Calculated properties

| Formula | Space group | Case | Functional | Remark | CBM effective mass [mₑ] |
|---|---|---|---|---|---|
| monoclinic SrPbHgO2Cl2 | #8 | - | WC | - | 0.65 |
| monoclinic BaYLiTe3 | #11 | - | AM05 | - | 0.42 |
| tetragonal XeF2 | #139 | - | HSE06+D3 | - | 1.39 |
| trigonal Ba3OS2 | #164 | P3m1 order with 17% unlike pairs | PBEsol+D3 | - | 0.43 |
| LiH3N3C3S3Cl | R3m | - | HSE06 | doubtful | 1.68 |
| triclinic Al4Te4BrClI2 | #1 | - | vdW-DF2 | - | 0.40 |
| orthorhombic BaCaTi2O6 | #38 | +1.5% biaxial strain in the (010) plane | r2SCAN | - | 0.80 |
| tetragonal ZrO2 | - | +1.5% shear strain between [100] and [001] | HSE06 | - | 0.79 |